[r²SCAN] Pt3Tl2 in P63/mmc: N(EF) including spin-orbit coupling = 0.10 per eV per atom
[r²SCAN] intermetallic Ca2PtGa6 in No. 164: N(EF) including spin-orbit coupling = 0.37 per eV per atom
[r²SCAN] ordered HfRhCuIn0.5Al0.5 in No. 115: N(EF) including spin-orbit coupling = 0.55 per eV per atom
[r²SCAN] LaNi2Sn2 in P21/m: N(EF) including spin-orbit coupling = 0.62 per eV per atom
[r²SCAN] intermetallic HfTiNb in No. 12: N(EF) including spin-orbit coupling = 1.05 per eV per atom, E_coh with spin-orbit coupling = 5.62 eV/atom
[r2SCAN+rVV10] intermetallic BaCaBi in No. 129: N(EF) including spin-orbit coupling = 0.35 per eV per atom
[r²SCAN] intermetallic RhPd4Pt4 in No. 139: N(EF) including spin-orbit coupling = 1.32 per eV per atom
[r²SCAN] intermetallic Nb2RhIr9 in No. 123: N(EF) including spin-orbit coupling = 0.66 per eV per atom, E_coh with spin-orbit coupling = 6.71 eV/atom
[r2SCAN+rVV10] lanthanum scandium antimonide La4ScSb5 in No. 139: N(EF) including spin-orbit coupling = 0.11 per eV per atom
[r2SCAN+rVV10] Y3SbS in Cmcm: N(EF) including spin-orbit coupling = 0.52 per eV per atom
[r²SCAN] intermetallic Ta2Ni2Ir in No. 127: N(EF) including spin-orbit coupling = 0.33 per eV per atom, E_coh with spin-orbit coupling = 6.58 eV/atom
[r²SCAN] intermetallic MgIr5Ga4 in No. 123: N(EF) including spin-orbit coupling = 0.15 per eV per atom